| crystal | symmetry | theory | result |
|---|---|---|---|
| Cu2SnTe3 | No. 9 | DFT-HSE06 | theoretical band gap 0.27 eV |
| BaP3NO11 | P21/c | DFT-r2SCAN | 2p-projected electron count per O site in the occupied bands 4.9; occupied O 2p band center relative to the valence band maximum -2.93 eV |